Calculated properties

| Compound | Space group | Theory | High-frequency relative permittivity | Frequency of the lowest Γ-point optical mode [cm⁻¹] | Maximum zone-center phonon frequency with LO-TO splitting [cm⁻¹] | Total width Δω of the hyperbolic spectral ranges [cm⁻¹] | Frequency of the softest polar mode [cm⁻¹] |
|---|---|---|---|---|---|---|---|
| monoclinic Al(SCN)S | P2_1/m | LDA | 5.06 | 56 | 2209 | 251 | 56 |